According to HSE06 on r²SCAN geometries, a Ga atom (neighbours O at 1.83, 1.89 and 1.91 Å; H at 1.55 Å; nearest metal Zn at 3.12 Å; 1.55 Å from the defect) at an O vacancy with one H 2.5 Å away (charge +1; as H on metal; the missing O was bonded to 3 Ga; the metals nearest to the vacant site are Ga at 1.8 Å, Ga at 2.2 Å, Ga at 2.3 Å, Zn at 2.8 Å and Ga at 3.1 Å) in In-Ga-Zn oxide (amorphous, 1:4:1 metal atomic ratio) (remark: such values missed their lab check; a learned potential made the glass) has a C_Q(⁷¹Ga) of -27.7 MHz and an EFG asymmetry parameter η of 0.67.
At the r²SCAN with semicore states level, a Ga atom (bonded to 4 O at 1.81 to 1.89 Å) in amorphous In-Ga oxide (In:Ga = 1:1) (defect-free, quenched sample 7) (remark: such values missed their lab check; a learned potential made the glass) shows a C_Q(⁷¹Ga) of 19.4 MHz.
At the LAK on r²SCAN geometries level, a Ga atom (bonded to 5 O; 3.27 Å from the defect) at an O vacancy (charge +2; the missing O was bonded to 3 Ga; nearest metals Ga at 1.7 Å, Ga at 2.0 Å, Ga at 2.8 Å, Ga at 3.3 Å and Ga at 3.3 Å) in non-crystalline Ga2O3 (remark: such values missed their lab check; a learned potential made the glass; includes a lasting rearrangement of the glass) shows a C_Q(⁷¹Ga) of 22.6 MHz.
At the r2SCAN meta-GGA level, a Ga atom (bonded to 4 O; 3.67 Å from the defect) at interstitial H (charge -1; as H on metal; nearest metals Zn at 1.6 Å, In at 2.0 Å, In at 2.7 Å, Ga at 3.1 Å and In at 3.4 Å) in In-Ga-Zn oxide (amorphous, 3:1:1 metal atomic ratio) (remark: such values missed their lab check; a learned potential made the glass; usually not the lowest form at this charge) shows a C_Q(⁷¹Ga) of -11.6 MHz and an EFG asymmetry parameter η of 0.66.
At the HSE06 on r²SCAN geometries level, a Ga atom (bonded to 4 O; 2.90 Å from the defect) at an O vacancy holding two H (charge 0; as two H on metals; the missing O was bonded to 3 Ga; nearest metals Ga at 1.9 Å, Ga at 2.3 Å, Ga at 2.4 Å, Ga at 2.9 Å and Ga at 3.0 Å) in a-InGaO (In:Ga = 1:2) (remark: such values missed their lab check; a learned potential made the glass) shows a C_Q(⁷¹Ga) of 21.2 MHz.
According to HSE06 on r²SCAN geometries, a Ga atom (bonded to 4 O; to 5 O without the defect; 2.83 Å from the defect) at an O vacancy with one H 3.9 Å away (charge -1; as H on metal; the missing O was bonded to 3 Ga; the metals nearest to the vacant site are Ga at 1.3 Å, Ga at 1.5 Å, Zn at 1.8 Å, Zn at 3.2 Å and Zn at 3.3 Å) in a-GaZnO (Ga:Zn = 1:1) (remark: such values missed their lab check; a learned potential made the glass; metals trap two of the electrons) has a C_Q(⁷¹Ga) of 13.0 MHz.
According to r2SCAN meta-GGA, a Ga atom (neighbours O at 1.80, 1.85, 1.87 and 1.93 Å; nearest metal In at 3.11 Å; 2.45 Å from the defect) at interstitial H (charge +1; as a hydroxyl; nearest metals Ga at 2.4 Å, Zn at 2.7 Å, In at 2.7 Å, Ga at 2.8 Å and In at 3.2 Å) in In-Ga-Zn oxide (amorphous, 3:2:1 metal atomic ratio) (remark: such values missed their lab check; a learned potential made the glass) has a C_Q(⁷¹Ga) of -21.6 MHz and an EFG asymmetry parameter η of 0.76.
According to HSE06 on r²SCAN geometries, a Ga atom (bonded to 5 O and 1 H; to 6 O without the defect; 2.19 Å from the defect) at an O vacancy holding one H (charge -1; as H on metal; the missing O was bonded to 3 Ga; nearest metals Ga at 2.0 Å, Ga at 2.2 Å, Ga at 2.2 Å, Ga at 3.4 Å and In at 3.5 Å) in a-InGaO (In:Ga = 1:5) (remark: such values missed their lab check; a learned potential made the glass; it may ionize in a larger cell; metals trap two of the electrons, and in HSE06 such forms are almost never as stable as charge +1) has a C_Q(⁷¹Ga) of -15.4 MHz.